DFT results

Task: estimate the DFT-r2SCAN result for trigonal barium metaantimonate (BaSb2O6) in P-31m.
Answer: shear modulus μ 43.6 GPa, modulus of elasticity in tension 114 GPa, Poisson's ratio (μ) 0.30, density 5.56 g/cm^3, hydrostatic bulk modulus 88.1 GPa and universal elastic anisotropy (AU) 1.2

Task: estimate the DFT-r2SCAN result for Sr5Ag2F12 in C2/m.
Answer: E_hull 105 meV/atom, cohesive energy Ec 4.82 eV atom⁻¹ and density 4.58 g/cm^3